Simulation summary

[MACE-MPA-0 (machine-learned potential)] Ag₃KRb₂C₆ in C2/m, No. 12: polycrystalline transverse sound velocity = 2.257 km s⁻¹, θD^el = 251.9 K
[BEEF-vdW] Mo₃B₂ in P4/mbm, No. 127, Nb-on-Mo substitution (Nb_{Mo}) (12-fold site), 1 of 18 replaced: density of states within about 0.4 eV of the Fermi energy = 0.540 states/eV per atom
[LDA] Bi₃ScO₆ in P2₁/c, No. 14, neutral vacant Bi site (Va_{Bi}) (6-fold site), 40-atom cell, chemical potentials of the pure elements (remark: doubtful: it includes the strain energy of another functional's geometry): formation energy E_f = 3.88 eV
[HSE06+D3] MgTe in R3̄m, No. 166, atomically thin sheet, 4-layer-thick film: valence band maximum below the vacuum level = 6.06 eV
[r²SCAN] Sn₂Zr₂SSe₇ in P3m1, No. 156, Al-on-Sn substitution (Al_{Sn}) (next to 6 Se), doped with 12.5% aluminum: calculated largest spacing between adjacent energy levels near the Fermi level = 0.595 eV, calculated energy gap between occupied and unoccupied states = 0.000 eV
[GW (G0W0 from PBEsol)] Sr3PbTe4 in P4/mmm: calculated largest spacing between adjacent energy levels near the Fermi level = 1.655 eV, calculated energy gap between occupied and unoccupied states = 1.655 eV
[HSE06] Sn₃Ge₂Si(010) slab in Cm, No. 8, slab thickness 6.4 Å, H-passivated (remark: doubtful: this k-mesh is coarse for a metal): CBM depth below vacuum = 3.13 eV
[mBEEF] NiPdP(100) slab in P4/nmm, No. 129, film thickness 14.3 Å: density of states within about 0.2 eV of the Fermi energy = 0.453 states/eV per atom
[r²SCAN] CdSbP in C2, No. 5, Te-on-Sb substitution (Te_{Sb}), 1 of 8 replaced: ΔE_sub = 0.34 eV
[r²SCAN-L] RhV₃Hf₂ in R3̄m, No. 166, neutral vacant vanadium site (Va_{V}), 24-atom cell, chemical potentials of the pure elements (remark: doubtful: it includes the strain energy of another functional's geometry): formation energy E_f = 2.77 eV
[r²SCAN+D3(BJ)] phenacite-type Ge₃N₄, Sc-on-Ge substitution (Sc_{Ge}), 1 of 12 replaced: ΔE_sub = -0.98 eV
[optB88-vdW] TiZrGe(001) slab in I4/mmm, No. 139, film thickness 7.4 Å: density of states within about 0.2 eV of the Fermi energy = 1.243 states/eV per atom
[rev-vdW-DF2] ZnTa₂Cl₆ in C2/m, No. 12: E_f = -1.11 eV per atom
[PBEsol] Zr2Ir2NiCuAl2 in P-4m2, Hf substituting for Zr, 25% Hf: density of states within about 0.4 eV of the Fermi energy = 0.622 states/eV per atom
[HSE06] Sn₂AuLa₅ in Pbam, No. 55, Ge-on-Sn substitution (Ge_{Sn}), 1 of 8 replaced: density of states within about 0.4 eV of the Fermi energy = 0.678 states/eV per atom
[HISS] ZrSc₂MgO in P4/mmm, No. 123: density of states within about 0.4 eV of the Fermi energy = 0.505 states/eV per atom
[HSE06] CaCuO2 in Cmcm, (001) surface, 7.7 Å film: CBM depth below vacuum = 3.59 eV
[HSE06] TaMo10 in C2/m, (110) surface, 8.3 Å film: density of states within about 0.2 eV of the Fermi energy = 0.669 states/eV per atom
[TASK] Na3BaCa2Sb2Bi in Amm2 (remark: doubtful): conduction-band effective mass = 0.38 mₑ
[MGGAC] CaTi2WO8 in C2/m, (100) surface, 3.5 Å film: CBM depth below vacuum = 4.37 eV
[HSE06] Zn₂PtTi₅(100) slab in I4/mmm, No. 139, film thickness 5.7 Å (remark: doubtful: it includes the strain energy of another functional's geometry): specific surface energy = 1.93 J/m^2
[r²SCAN+D4] AgLaOSe(100) slab in P4/nmm, No. 129, film thickness 10.2 Å: CBM depth below vacuum = 2.59 eV
[PBEsol] WYN₃(010) slab in Pmc2₁, No. 26, film thickness 11.8 Å: specific surface energy = 1.05 J/m^2
[PET-MAD-S 1.6 (machine-learned potential)] Al₄W in Cm, No. 8, Sb-on-W substitution (Sb_{W}) (11-fold site), 1 of 6 replaced: ΔE_sub = 2.44 eV